DFT results

Formula  Space group  Theory  Remark  Energy of mixing from WO3 and MoO3 in the P4/ncc structure [meV/atom]
Mo3WO12  P4  MACE-MPA-0 (machine-learned potential)  doubtful: the cell and its end members may not have kept one structure  5.275